{"formula": "LaTiIr2Zn", "sg": "I-4m2", "case": "193Ir Mössbauer spectrum", "xc": "r²SCAN", "electric quadrupole splitting at the iridium nucleus [mm/s]": -3.75, "principal component of the electric field gradient at the iridium site [×10²¹ V/m²]": -23.1, "quadrupole asymmetry parameter for iridium": 0.57}